Q: What does r²SCAN give for a Zn atom (bonded to 4 O; 3.75 Å from the defect) at an O vacancy holding one H (charge +1; as H on metal; the missing O was bonded to 3 In and 1 Zn; nearest metals Zn at 2.0 Å, In at 2.2 Å, In at 2.2 Å, In at 2.7 Å and Zn at 3.3 Å) in amorphous In-Zn oxide (In:Zn = 1:1) (remark: such values missed their lab check; a learned potential made the glass)?
A: The ⁶⁷Zn C_Q is 21.0 MHz and the quadrupolar asymmetry is 0.69.

Task: estimate the RPBE ΔSCF on r2SCAN+rVV10 geometries result for a surface Ti atom (bonded to 8 Si, and to N of the adsorbate; level with the adsorbate-free surface's top heavy atom) beside intact adsorbed NH3 on clean (001)-oriented C54 TiSi₂ surface (θ = 0.64 nm⁻²) (remark: its lab check passed, but had no case like this; the thin slab distorts; the surface is metastable, as it has a lower form).
Answer: Ti 2p3/2 core-level shift with respect to the substrate line 0.60 eV

Q: What does HSE06 on r2SCAN geometries give for an O atom (bonded to 1 In, 2 Ga and 1 Zn; 3.65 Å from the defect) at interstitial H (charge +1; as a hydroxyl; nearest metals Ga at 2.3 Å, Ga at 2.7 Å, Zn at 2.7 Å, In at 2.8 Å and Zn at 3.0 Å) in a-InGaZnO₄ (cooling rate 270 K/ps) (remark: such values missed their lab check; a learned potential made the glass)?
A: The C_Q (e²qQ/h) of ¹⁷O is 3.52 MHz.

Q: What does r2SCAN-D4//ωB97X-D3(BJ) give for dissociative electron attachment to gas-phase CuHF yielding H⁻ and CuF (remark: not checked against measurements)?
A: The thermodynamic threshold energy at 0 K is 1.45 eV.

Task: estimate the r2SCAN+rVV10 result for the etch step (*Br)2(*O)3AlBr → the surface without it + AlBr3(g) (AlBr3 leaving; once the site has reacted with 3 HBr) on bare α-Al2O3(0001) (1.37 nm² cell) (remark: not checked against measurements; the products lie above the transition state; the saddle covers only part of the step).
Answer: kinetic barrier 2.41 eV

Task: estimate the ωB97X-D3(BJ) result for gaseous GeCl2(OH2)⁺ (doublet, cation of: aquadichlorogermanium).
Answer: ZPE correction 0.730 eV and maximum harmonic vibrational wavenumber 3832 1/cm

Q: What does optB88-vdW//rev-vdW-DF2 give for the reaction Ni(dmap)2* + O* → Ni(CH3N(CH2)CH2CH(CH3)O)(dmap)* + OH* on Ni(111) (dmap: 1-dimethylamino-2-propoxide) (remark: the same calculation in rev-vdW-DF2 missed its lab check)?
A: The Ea relative to separately adsorbed reactants is 1.47 eV.

Q: What does r2SCAN + one-dimensional multiphonon theory with HSE06 coupling give for Sr on Hf's site in monoclinic HfO2 in P21/c (net spin 1 μB at charge +1 and 0 μB at charge 0, in a metastable form at charge 0) (remark: the host also self-traps holes; from an extrapolated curve; near or past the s-wave limit, so it only shows fast capture; such values missed their lab check badly, and real capture can be far faster)?
A: The σp(T = 300 K) for direct multiphonon capture of a hole at a defect of charge 0 is 1.6e-16 cm².

Task: estimate the LDA result for layered hexagonal (held flat) Al0.75Sc0.25N with Ga on 16.7% of the cation sites (clamped to the wurtzite phase's (0001) plane at +1% biaxial strain, one quasi-random Al28Sc12Ga8N48 cell) (remark: not checked against measurements).
Answer: film energy relative to the wurtzite-type film 228.9 meV per formula unit

Task: estimate the B3LYP-D4/C-PCM result for the intermediate in the aqueous oxidation of the Si-Si bond of SiH2(OH)-SiH2PH2 (a cluster model of phosphorus-doped silicon) by HO2⁻ (3 further explicit waters, etchant at 1 mol/L, multistep oxidation; at this point: adduct).
Answer: Si-Si bond distance (bond to the leaving group) 2.377 Å

Q: What does r2SCAN with spin–orbit coupling give for Re₃Ge₇ in Cmcm, no. 63 (r2SCAN-optimized geometry with lattice parameters a < b < c)?
A: The ρ₀λ product along a (constant mean free path approximation) is 37.1 ×10⁻¹⁶ Ω m², the ρ₀λ product along b (constant mean free path approximation) is 138 ×10⁻¹⁶ Ω m², the (ρ₀λ)_c, constant mean free path is 180 ×10⁻¹⁶ Ω m² and the resistivity scaling figure of merit ρλ (constant-λ approximation, from orientation-averaged σ) is 75.5 ×10⁻¹⁶ Ω m².

Task: estimate the rev-vdW-DF2 result for an R-type WSe₂ homobilayer with AbA AbA stacking (under +2% biaxial strain, stacking listed bottom to top, anions in uppercase) (remark: not checked against measurements; sensitive to the choice of valence shells).
Answer: energy relative to AbA BcB stacking 79.12 meV per unit cell and interlayer spacing d (between the facing atomic planes) 3.797 Å